compound & space group & system & functional & result \\
\hline
MgZn7O8 & P3m1 & - & PET-OMAD-S (machine-learned potential) & volume 11.8 Å³ per atom \\
orthorhombic Ni3 Pd2 Pt1 Si3 & No. 38 & +1.12% shear strain between [010] and [001] & r2SCAN+rVV10 & DOS near E_F (about ±0.2 eV) 0.239 states/eV per atom \\
RuCoSi2 & P4/mmm & - & PBEsol & DOS near E_F (about ±0.2 eV) 0.428 states/eV per atom; ⟨v_F⟩ 4.178 10⁵ m/s; isotropic shear modulus μ (Hill approximation) 90.26 GPa; aggregate Young's modulus Y (VRH) 242.3 GPa; elastic modulus C11 393.6 GPa; elastic modulus C12 204.6 GPa \\
SnGeSi2O8 & Imm2 & +1% biaxial strain in the (010) plane & SevenNet-0 (machine-learned potential) & volume 9.7 Å³ per atom \\